Ho2Te4O11 (C2/c) by DFT (r2SCAN) -> calculated density 6.91 g/cm^3, formation energy with respect to competing phases -13 meV per atom
Ti3WGe4Sb4 (P4/nmm) by DFT (r2SCAN) -> net magnetic moment μ 0.0 Bohr magnetons per atom
Li6GeTe (I41/amd), neutral Te vacancy, Te-rich by r²SCAN+rVV10 -> formation energy 3.9 eV
La9Pt26B10 (I4/mmm) by DFT (r2SCAN) -> net magnetic moment μ 0.0 Bohr magnetons per atom